Simulation summary

According to PBEsol ΔSCF on r2SCAN+rVV10 geometries, a surface Ru atom (bonded to 6 Al and 4 Ru, and to Al of the adsorbate; level with the adsorbate-free surface's top heavy atom) beside intact adsorbed AlMe2(OiPr) on pristine RuAl(110) (coverage 1.00 per nm²) (remark: its lab check passed, but had no case like this; at best metastable, as a reacted form is lower) has a Ru 3d5/2 binding energy shift relative to the substrate peak of -0.15 eV.